Calculated properties

HLaO(110) (F-43m, cubic) (11.9 Å thick film) was studied in r2SCAN+rVV10, where its VBM depth below vacuum equals 4.57 eV.
A (010)-oriented film of CdF4Ni (~10 Å slab cut parallel to {110} of the tetragonal parent structure, with Cl occupying the outermost F sites) was studied in HSEsol, where its VBM depth below vacuum equals 7.33 eV.
Within DFT-PBEsol, CuF6Ni(11-20) (R-3, rhombohedral) (4.9 Å thick film) is found to have a VBM depth below vacuum of 8.90 eV.
AgInMg2S4(010) (Cm, monoclinic) (8.1 Å thick film) was studied in AM05, where its VBM depth below vacuum equals 5.61 eV.